BAs (P63/mmc)
functional: hybrid DFT (HSE06)
remark: doubtful: it includes the strain energy of another functional's geometry
ΔHf: 1.06 eV atom⁻¹